DFT results

According to HSE06, cubic H6Li2Pt (space group Fm-3m) has a calculated largest gap near EF of 3.885 eV and a calculated ε(lowest unoccupied) − ε(highest occupied) of 3.885 eV.
At the r²SCAN level, a 2D sheet of MoO4Zn shows a calculated largest gap near EF of 3.357 eV and a calculated ε(lowest unoccupied) − ε(highest occupied) of 3.357 eV.
According to HSE06, CdSiP2 (space group I-42d) has a calculated largest gap near EF of 2.018 eV and a calculated ε(lowest unoccupied) − ε(highest occupied) of 2.018 eV. In the lab, CdSiP2 (I-42d) shows a band gap of 2.2 eV (chalcopyrite, 0 K).
At the HSE06 level, S-site P (site 2 of 2) in tetragonal Cd5OS4 (space group I-4m2) (site fraction 1/12) shows a calculated largest gap near EF of 0.854 eV, a calculated ε(lowest unoccupied) − ε(highest occupied) of 0.854 eV, a total spin magnetic moment of the cell of 1 μ_B and a maximum local spin moment of 0.444 μ_B.
According to HSE06, monoclinic C2O6Ti (space group P21/c) has a calculated largest gap near EF of 3.474 eV and a calculated ε(lowest unoccupied) − ε(highest occupied) of 3.474 eV.
At the HSE12s level, orthorhombic SSeSi (space group Cmmm) shows a calculated largest gap near EF of 3.134 eV and a calculated ε(lowest unoccupied) − ε(highest occupied) of 3.134 eV.
At the HSE06 level, tetragonal ordered PbSe0.75Te0.25 (space group I4/mmm) shows a calculated largest gap near EF of 0.621 eV and a calculated ε(lowest unoccupied) − ε(highest occupied) of 0.621 eV.
At the HSE06 level, trigonal ordered Cd0.625Hg0.375S (space group P3m1) shows a calculated largest gap near EF of 1.246 eV and a calculated ε(lowest unoccupied) − ε(highest occupied) of 1.246 eV.